tetragonal Hf4MoPd3 in P4/mmm / r2SCAN / NN Hf–Mo separation: 2.82 Å / NN Hf–Pd separation: 2.86 Å